| crystal | space group | case | functional | calculated band gap [eV] |
|---|---|---|---|---|
| Nb2NiPt | Pmm2 | 3 + 3 superlattice | DFT (r2SCAN) | 0.00 |